Simulation summary

crystal & case & method & fluorine Bader net charge at a total defect charge of +1 [e] & fluorine Bader net charge at a total defect charge of -1 [e] \\
\hline
α-Bi$_2$Se$_3$ & F in an interstitial position & r2SCAN+rVV10 & -0.78 & -0.79 \\